the insertion of CHCl into H3Si-SiH3 by CCSD(T) (Psi4, basis: cc-pV(T+d)Z) => reaction energy ΔE -376.33 kJ mol⁻¹